formula  system  functional  remark  excess normal force per unit width per face along the 5.11 Å cell edge (positive in tension) [N/m]  excess stress per surface transverse to the 5.11 Å cell edge (positive values tensile) [N/m]  excess shear stress per face along the 5.11 Å cell edge (absolute value) [N/m]
free-standing ZrO2 slab (parent phase: non-polar orthorhombic Pbcn, orientation: (100), cation layers: 6)  indexed with a = 5.0 Å, b = 5.6 Å, c = 5.2 Å, clean slab biaxially strained by -1.5%  r2SCAN+rVV10  not checked against measurements; the Pbcn crystal isn't quite a minimum; the film left that phase as it relaxed, and what it became depends on the search  0.21  5.22  0.00